DFT results

Task: estimate the LAK on r2SCAN geometries result for an O atom (bonded to 2 In and 1 Zn at 1.89 to 2.05 Å) in a-InGaZnO4 model prepared by cooling at 270 K/ps (sample 2, generated by quenching, no defect introduced) (remark: such values missed their lab check; a learned potential made the glass).
Answer: ¹⁷O quadrupole coupling constant (C_Q) 5.28 MHz